Calculations on intermetallic Ag7Mg (Fmmm) with DFT-PBEsol yield an average DOS within approximately ±0.2 eV of the Fermi level of 0.276 states/eV per atom, a G_H of 33.33 GPa, a Hill-averaged Young's modulus of 90.65 GPa, a Voigt-Reuss-Hill Poisson ratio ν_VRH of 0.360, a v_L (polycrystal) of 3.975 km/s and a shear sound speed (polycrystalline) of 1.860 km/s.
Calculations on Ba3Cu (Cmmm) with DFT (LDA) yield an average DOS within approximately ±0.2 eV of the Fermi level of 1.321 states/eV per atom and a mean Fermi velocity ⟨v_F⟩ of 2.198 10⁵ m/s.
Calculations on Co2N (dicobalt nitride) (P-31m) with MS0 yield an average DOS within approximately ±0.2 eV of the Fermi level of 0.865 states/eV per atom.
With DFT (LDA), we obtain for iridium germanide (IrGe) (P6_3/mmc) an average DOS within approximately ±0.2 eV of the Fermi level of 0.352 states/eV per atom, a mean Fermi velocity ⟨v_F⟩ of 8.470 10⁵ m/s and an energy relative to the Pnma phase of 65.16 meV atom⁻¹.
With r2SCAN-L, we obtain for hafnium iron platinum silicide (HfFePtSi2) (I-4m2) an average DOS within approximately ±0.2 eV of the Fermi level of 0.433 states/eV per atom.
With DFT-PBEsol, we obtain for intermetallic CrRh4NiGa2 (P4/mmm) an average DOS within approximately ±0.2 eV of the Fermi level of 1.041 states/eV per atom, a spin polarization around the Fermi energy of -17.76 % and a max. atomic spin moment m_s of 2.268 μB.
Calculations on intermetallic Zr3Co2Cu (P4/mmm) (+1% biaxial strain in the (001) plane) with DFT-PBEsol yield an average DOS within approximately ±0.2 eV of the Fermi level of 0.905 states/eV per atom, a ΔE vs. the undeformed cell of 1.364 meV atom⁻¹ and a half-trace of the in-plane stress tensor (compression negative) of 1.925 GPa.
Calculations on Al (Im-3m) (at 5 GPa) with rSCAN yield an average DOS within approximately ±0.2 eV of the Fermi level of 0.369 states/eV per atom and a mean Fermi velocity ⟨v_F⟩ of 16.73 10⁵ m/s.